{"formula": "YSc2ZrSb2", "sg": "I4mm", "xc": "r2SCAN", "volume [Å³ per atom]": 24.1}
{"formula": "La3Mg2In4", "sg": "C2/m", "xc": "r2SCAN", "volume [Å³ per atom]": 28.8}